Simulation summary

Crystal	Symmetry	Case	experimental value	Functional	Remark	Result
FeNaO₂	No. 12	-2% uniaxial strain along [001]	unstrained FeNaO2 (phase not stated): density 4.05 g/cm³	GGA-PBEsol	-	a 5.341 Å; b lattice parameter 2.958 Å; lattice parameter c 5.476 Å; ρ 4.484 g/cc; ⟨dNN⟩ 2.084 Å; shortest Na nearest-neighbour distance 2.325 Å
InB7N8	Amm2	at 4 GPa	-	GFN1-xTB (tight binding)	-	volume per atom 9.3 Å³ per atom
NbN	Fm-3m	-	NbN (phase not stated): formation enthalpy -59 kcal/mol (298 K)	DFT-LDA	-	formation energy per atom -1.42 eV per atom
GaAlAsSb	P3m1	+1% uniaxial strain along [1-100]	-	GGA-PBEsol	-	volume per atom 25.9 Å³ per atom
SrZrO3	P4/mbm	-	SrZrO3 (Pnma): Poisson's ratio 0.25; SrZrO3 (perovskite, Pnma): Young's modulus 169.5 GPa (ceramic, pressureless sintered, nanoindentation)	r²SCAN	-	Voigt–Reuss–Hill shear modulus 98.27 GPa; isotropic Young's modulus in the Voigt–Reuss–Hill (VRH) scheme 244.2 GPa; structural energy difference relative to the Pnma form 16.49 meV per atom; ν (Hill average) 0.243; aggregate compressional wave velocity VP 7.331 km s⁻¹
BaSnTi2O7	Imma	-	-	GGA-PBEsol	-	theoretical band-gap energy 1.12 eV
FeCd₂ClBr₅	No. 156	-2.25% biaxial strain in the (0001) plane	-	PBE+rVV10L	-	density of states within about 0.2 eV of the Fermi energy 0.367 states/eV per atom; near-EF spin polarization -100 %; highest spin magnetic moment among all atomic sites 3.497 μ_B
WTe₂	-	2D form, -3% uniaxial strain along a shortest lattice vector	-	HSE06@PBE	doubtful: the step to a band edge, which was taken from another method's bands, may not hold here	valence band maximum below the vacuum level 4.79 eV
Ti₂NiHfSi₄	No. 123	-	-	SevenNet-0 (machine-learned potential)	doubtful: it relaxed to a cell whose proportions differ from the given one's by over 8%	volume per atom 14.3 Å³ per atom
YBiO₃	No. 25	-	-	PBE+D3(BJ)	-	formation energy per atom -2.32 eV per atom
Sn₂FeMn₅	No. 38	at 5 GPa	-	r²SCAN	-	density of states within about 0.2 eV of the Fermi energy 0.846 states/eV per atom; near-EF spin polarization 2.79 %; highest spin magnetic moment among all atomic sites 2.494 μ_B
AlB₃N₃P	No. 8	+1% biaxial strain in the (001) plane	-	GGA-PBEsol	-	theoretical direct gap Eg,dir 1.119 eV